DFT results

r2SCAN+U gives CeOF (P4/nmm) a mean Bader basin volume (Ce) of 17.8 Å³, a mean Bader basin volume (O) of 14.6 Å³ and a mean Bader basin volume (F) of 14.6 Å³. r2SCAN predicts that SrIrIn₄ (Cmcm) has a unscreened plasma energy of free electrons of 4.33 eV, a least unscreened plasma energy over polarisations of 3.67 eV, a lowest plasmon of 11.81 eV, a plasmonic quality −ε1/ε2 at 633 nm of 0.41, a sunlight absorbed by an opaque piece of 34 % and a daylight through a 10 nm film of 25 %.